First-principles data

When oxygen-vacancy–sulfur complex near the interface of an amorphous ZrO2 film on amorphous Al2O3 (0.1 Å into the a-Al2O3 from interface 1) is calculated with DFT-HSE06 (remark: one site in one model; includes a wider rearrangement of the stack; a lower structure may be missing; not checked against measurements), the ΔE_pass vs. orthorhombic S8 (exothermic < 0), E_F at midgap of a-ZrO2 is 0.92 eV and the passivation reaction energy (negative if exothermic) from H2S, releasing H2, Fermi level at mid-gap of amorphous ZrO2 is 1.34 eV.